According to r2SCAN + spin-orbit coupling, LaY₂Ni₆ [P6/mmm, no. 191] has an orbital moment μL of Ni for spins parallel to the c axis of 0.037 μB and an orbital contribution to the Ni magnetic moment with spins oriented along the a axis of 0.018 μB.
According to r2SCAN+rVV10, CuAsTe2 [Pnma] has a 44 component of the elastic stiffness tensor in Voigt notation of 13.1 GPa, a 55 component of the elastic stiffness tensor in Voigt notation of 15.8 GPa and a 66 component of the elastic stiffness tensor in Voigt notation of 15.2 GPa.